Computed values

r²SCAN gives a-Zr51Si29N20 (remark: a learned potential made the glass; this method failed its lab check) a total thermal conductivity at 100 K of 1.37 W/m·K, a total thermal conductivity at 150 K of 1.93 W/m·K, a total thermal conductivity at 200 K of 2.45 W/m·K, a total thermal conductivity at 250 K of 2.95 W/m·K, a total thermal conductivity at 400 K of 4.43 W/m·K and a total thermal conductivity at 500 K of 5.42 W/m·K.
r²SCAN predicts that Ni67Si33 metallic glass (remark: a learned potential made the glass; this method failed its lab check) has a total thermal conductivity at 100 K of 2.36 W/m·K, a total thermal conductivity at 150 K of 3.38 W/m·K, a total thermal conductivity at 200 K of 4.34 W/m·K, a total thermal conductivity at 250 K of 5.27 W/m·K, a total thermal conductivity at 400 K of 8.00 W/m·K and a total thermal conductivity at 500 K of 9.79 W/m·K.
r²SCAN predicts that amorphous Zr65Cu35 (remark: a learned potential made the glass; this method failed its lab check) has a total thermal conductivity at 600 K of 10.1 W/m·K.
r²SCAN gives Zr71Au19Cu10 metallic glass (remark: a learned potential made the glass; this method failed its lab check) a total thermal conductivity at 600 K of 9.29 W/m·K.
r²SCAN predicts that a-N47Mo36Si17 (remark: a learned potential made the glass; this method failed its lab check) has a total thermal conductivity at 100 K of 0.839 W/m·K, a total thermal conductivity at 150 K of 1.18 W/m·K, a total thermal conductivity at 200 K of 1.47 W/m·K, a total thermal conductivity at 250 K of 1.74 W/m·K, a total thermal conductivity at 400 K of 2.50 W/m·K and a total thermal conductivity at 500 K of 3.02 W/m·K.
r²SCAN gives Mg70Cu28.5Au1.5 metallic glass (remark: a learned potential made the glass; this method failed its lab check) a total thermal conductivity at 100 K of 3.89 W/m·K, a total thermal conductivity at 150 K of 5.86 W/m·K, a total thermal conductivity at 200 K of 7.78 W/m·K, a total thermal conductivity at 250 K of 9.67 W/m·K, a total thermal conductivity at 400 K of 15.4 W/m·K and a total thermal conductivity at 500 K of 19.7 W/m·K.
r²SCAN gives amorphous W41N33Al13Ir13 (remark: a learned potential made the glass; this method failed its lab check) a total thermal conductivity at 100 K of 1.06 W/m·K, a total thermal conductivity at 150 K of 1.48 W/m·K, a total thermal conductivity at 200 K of 1.88 W/m·K, a total thermal conductivity at 250 K of 2.27 W/m·K, a total thermal conductivity at 400 K of 3.41 W/m·K and a total thermal conductivity at 500 K of 4.19 W/m·K.
r²SCAN gives Zr64Cu36 metallic glass (remark: a learned potential made the glass; this method failed its lab check) a total thermal conductivity at 600 K of 9.83 W/m·K.
r²SCAN predicts that amorphous Mo56Ni32Nb12 (remark: a learned potential made the glass; this method failed its lab check) has a total thermal conductivity at 100 K of 2.74 W/m·K, a total thermal conductivity at 150 K of 3.92 W/m·K, a total thermal conductivity at 200 K of 5.03 W/m·K, a total thermal conductivity at 250 K of 6.13 W/m·K, a total thermal conductivity at 400 K of 9.44 W/m·K and a total thermal conductivity at 500 K of 11.7 W/m·K.
r²SCAN gives Ni44Ta31B18P7 metallic glass (remark: a learned potential made the glass; this method failed its lab check) a total thermal conductivity at 600 K of 8.38 W/m·K.
r²SCAN predicts that amorphous Mo57N24Zn19 (remark: a learned potential made the glass; this method failed its lab check) has a total thermal conductivity at 100 K of 1.76 W/m·K, a total thermal conductivity at 150 K of 2.48 W/m·K, a total thermal conductivity at 200 K of 3.15 W/m·K, a total thermal conductivity at 250 K of 3.80 W/m·K, a total thermal conductivity at 400 K of 5.72 W/m·K and a total thermal conductivity at 500 K of 7.02 W/m·K.
r²SCAN gives amorphous Zr66Si34 (remark: a learned potential made the glass; this method failed its lab check) a total thermal conductivity at 100 K of 1.61 W/m·K, a total thermal conductivity at 150 K of 2.28 W/m·K, a total thermal conductivity at 200 K of 2.92 W/m·K, a total thermal conductivity at 250 K of 3.55 W/m·K, a total thermal conductivity at 400 K of 5.43 W/m·K and a total thermal conductivity at 500 K of 6.70 W/m·K.